* Al₃Ba on top of a-Al₂O₃: r2SCAN (remark: a learned potential made the glass) work function Φ of the detached electrode 2.31 eV, work per unit area to separate the interface without relaxation 1.25 J m-2
* Al₃Tl on top of a-HfO₂: r2SCAN (remark: a learned potential made the glass) work function Φ of the detached electrode 4.12 eV, work per unit area to separate the interface without relaxation 1.94 J m-2
* Ba₃Au on top of a-HfO₂: r2SCAN (remark: a learned potential made the glass) work function Φ of the detached electrode 2.31 eV
* Y₃Au on top of a-Al₂O₃: r2SCAN (remark: a learned potential made the glass) work function Φ of the detached electrode 2.91 eV
* AuLa on top of a-ZrO₂: r2SCAN (remark: a learned potential made the glass) work function Φ of the detached electrode 2.76 eV, work per unit area to separate the interface without relaxation 3.16 J m-2
* BaGa on top of a-HfSiO₄: r2SCAN (remark: a learned potential made the glass) work function Φ of the detached electrode 2.25 eV, work per unit area to separate the interface without relaxation 2.21 J m-2
* Ca on top of a-ZrO₂: r2SCAN (remark: a learned potential made the glass) work function Φ of the detached electrode 2.89 eV
* TiSi3 on amorphous Al2O3: r2SCAN (remark: a learned potential made the glass) work function Φ of the detached electrode 4.48 eV, work per unit area to separate the interface without relaxation 1.37 J m-2
* HfSi3 on amorphous Al2O3: r2SCAN (remark: a learned potential made the glass) work function Φ of the detached electrode 4.31 eV, work per unit area to separate the interface without relaxation 1.36 J m-2
* La on top of a-HfO₂: r2SCAN (remark: a learned potential made the glass) work function Φ of the detached electrode 2.75 eV
* IrTc on top of a-Al₂O₃: r2SCAN (remark: a learned potential made the glass) work function Φ of the detached electrode 4.61 eV, work per unit area to separate the interface without relaxation 1.95 J m-2
* AuPt on amorphous HfSiO4: r2SCAN (remark: a learned potential made the glass) work function Φ of the detached electrode 5.23 eV, work per unit area to separate the interface without relaxation 0.457 J m-2
* CoPt on top of a-HfSiO₄: r2SCAN (remark: a learned potential made the glass) work function Φ of the detached electrode 4.81 eV, work per unit area to separate the interface without relaxation 0.898 J m-2
* BaMg on top of a-HfSiO₄: r2SCAN (remark: a learned potential made the glass) work function Φ of the detached electrode 2.35 eV
* Pd on top of a-Al₂O₃: r2SCAN (remark: a learned potential made the glass) work function Φ of the detached electrode 4.96 eV, work per unit area to separate the interface without relaxation 1.02 J m-2
* Pd₃Ti on top of a-ZrO₂: r2SCAN (remark: a learned potential made the glass) work function Φ of the detached electrode 4.26 eV, work per unit area to separate the interface without relaxation 1.87 J m-2